DFT results

According to r²SCAN+rVV10, ordered Rb2Sn0.5Si0.5Se3 (space group P1, No. 1) has a hole mass (at 13° from [11−1]) of 3.0 m_e, a hole mass (at 7° from [1−11]) of 6.6 m_e and a hole mass (at 16° from [1−1−1]) of 16 m_e.
According to r2SCAN meta-GGA, Cu5Zn8 (space group I-43m, No. 217) has an interband ε2 (0.5 eV) of 20, an interband ε2 (0.75 eV) of 20, an interband ε2 (1 eV) of 31, an interband ε2 (1.25 eV) of 55, an interband ε2 (1.5 eV) of 67 and an interband ε2 (2 eV) of 24.
According to r²SCAN+U, CaCe3V4O16 (space group P-4m2, No. 115) has a magnetisation of 0.068 T and a spin polarisation at Fermi level of 100 %.
At the r2SCAN meta-GGA level, antiperovskite Y3AlC shows a mean Bader basin volume (Y) of 17.4 Å³, a mean Bader basin volume (Al) of 44.9 Å³ and a mean Bader basin volume (C) of 19.5 Å³.
According to r²SCAN+rVV10, CrPTeS3 (space group C2/m, No. 12) has an elastic constant (C46) of -2.0 GPa.
According to r2SCAN meta-GGA, Cu2Au2Ga (space group C2/c, No. 15) has an interband ε2 (0.5 eV) of 89, an interband ε2 (0.75 eV) of 58, an interband ε2 (1 eV) of 36, an interband ε2 (1.25 eV) of 29, an interband ε2 (1.5 eV) of 24 and an interband ε2 (2 eV) of 9.9.
At the r2SCAN meta-GGA level, IrZnGe (space group P4/nmm, No. 129) shows a states at the Fermi level per eV per atom of its element (Ir 5d) of 0.31, a states at the Fermi level per eV per atom of its element (Zn 3d) of 0.012, a states at the Fermi level per eV per atom of its element (Ge 4s) of 0.034 and a states at the Fermi level per eV per atom of its element (Ge 4p) of 0.33.
According to r²SCAN+rVV10 shifted to the HSE06 gap, Cs4Fe2S5 (space group P-1, No. 2) has a refractive index at long wavelengths of 2.08, an electronic permittivity of 4.32, a refractive index at 589 nm of 2.22, a birefringence at long wavelengths of 0.191, a birefringence at 589 nm of 0.262 and an onset of direct absorption at 1 per μm of 2.59 eV.